4H-SiC [P63mc], Sc on Si's site next to interstitial F, 4H polytype, charge +1, spin 1/2, on the quasi-cubic site of Si, about Cs symmetry; DD-PBE0 on HSE06 geometries; total carbon spin population: 0.85 electrons; total fluorine spin population: 0.02 electrons; total scandium spin population: 0.09 electrons; total silicon spin population: 0.04 electrons